At the rev-vdW-DF2//r²SCAN+rVV10 level, the etch step *AlF + *O + HF(g) + HF(g) → *AlF-F + *O-H + HF(g) (HF splitting its H-F bond over AlF and O, with a second HF as the proton's relay) on amorphous Al2O3 slab carrying 7.2 F atoms per nm² of surface (one Al at the site, pre-reaction Al–F 1.78 Å, Al–O 1.80/1.88/1.88/1.88 Å, 1.11 nm² supercell) (remark: not checked against measurements; a better way to the gas may need less; a higher saddle may lie on the way; a lower path may exist; one patch of a glass that a learned potential made; one site of one small amorphous model; the surface is metastable, as it has a lower form) shows an overall barrier (largest rise from any state to a later one, desorption included) of 0.98 eV.
At the ωB97X-D3(BJ) level, gaseous LaCp2Br⁻ (doublet, anion of: bromobis(cyclopentadienyl)lanthanum) shows a shortest La-C distance (center to ligand) of 2.780 Å, a longest La-C distance (center to ligand) of 2.844 Å, a La-Br distance of 2.873 Å, a smallest Br-La-Cp angle of 110 degrees, a largest Br-La-Cp angle of 112 degrees and a Cp-La-Cp angle of 126 degrees.
At the r²SCAN+rVV10 level, the band of the Ge-S stretch of SH bonded to Ge (2 modes per cell) at the reacting site before the step S-H* + MoO2Cl2 → S-MoO2Cl* + HCl on (2×1)-reconstructed Ge(100) surface with each dimer capped by one SH and one H and all SH on the same side of the row (cell area 1.3 nm²) shows a harmonic wavenumber of the band's lowest mode of 376 cm-1 and a harmonic wavenumber of the band's highest mode of 381 cm-1.
At the rev-vdW-DF2 with spin-orbit coupling level, AbA Ca-stacked BP on MoSSe, with the MoSSe atomic planes Se, Mo, S from the bottom up (stacking written from the bottom layer up, anion sites capitalized, lattice mismatch fully accommodated by strain) (remark: not checked against measurements) shows a valence band maximum relative to the vacuum above (at K) of -5.353 eV, a share of the valence band maximum on layer 1 from the bottom of 8 %, a share of the valence band maximum on layer 2 from the bottom of 92 %, a conduction band minimum relative to the vacuum above (at K) of -4.383 eV, a share of the conduction band minimum on layer 1 from the bottom of 12 % and a share of the conduction band minimum on layer 2 from the bottom of 88 %.